{"compound": "β-Si3N4", "space_group": "P63/m", "system": "Ir on Si's site, charge +1, atom: N with 2 Si at 1.74 to 1.76 Å and 1 Ir at 1.84 Å, 1.8 Å from the defect", "method": "PBEsol ΔSCF on r2SCAN geometries", "remark": "such values missed their lab check", "ΔEB(N 1s) relative to the same site in the perfect lattice [eV]": 1.25, "N 1s BE shift referenced to the mean over N sites in the pristine host [eV]": 0.96}